Computed values

crystal & space group & system & method & result \\
\hline
HfZrO4 & Pmmn & -0.5% uniaxial strain along [100] & LDA & strain energy 0.253 meV per atom; uniaxial normal stress (compression negative) -1.348 GPa \\
Bi2O2Se & I4/mmm & +1.5% shear strain between [100] and [001] & GGA-PBE & strain energy 0.133 meV per atom; τ 0.153 GPa \\